Simulation summary

Compound & Theory & Remark & Result \\
\hline
cubic KF(100) on cubic K3OI(100) & r2SCAN+rVV10 & - & work of separation 0.538 J/m²; shortest distance across 2.65 Å; interface dipole -0.614 eV \\
Fm-3m KI(100) on P-1 HfZrO4(001) [baddeleyite (001)] & r2SCAN+rVV10 & - & work of separation 0.563 J/m²; shortest distance across 2.66 Å; interface dipole -1.29 eV \\
Fm-3m Rh(100) on Fm-3m NaCl(100) & r2SCAN+rVV10 & this method failed a lab check: work of separation & work of separation 0.721 J/m² \\
trigonal MgCl2(0001) on 6H SiC(0001)B & r2SCAN+rVV10 & - & work of separation 0.232 J/m²; shortest distance across 2.76 Å; interface dipole -1.01 eV \\
Fm-3m ErSb(100) on Fm-3m SrS(100), fit 2 & r2SCAN+rVV10 & this method failed a lab check: work of separation & work of separation 0.444 J/m² \\
orthorhombic CaBr2(100) on hexagonal CdSe(10-10) & r2SCAN+rVV10 & - & work of separation 0.450 J/m²; shortest distance across 2.81 Å; interface dipole 0.901 eV \\
Mo(110) on Nb2C(01−11) (anti-CdI2 structure) & r2SCAN+rVV10 & - & work of separation 4.52 J/m²; work of adhesion (at most twice the metal's surface energy) 4.52 J/m²; contact angle 70.1 degrees; spacing 1.96 Å \\
cubic CdSe(110) on cubic AlSb(110) & r2SCAN+rVV10 & - & work of separation 1.28 J/m²; shortest distance across 2.44 Å; interface dipole -0.00529 eV \\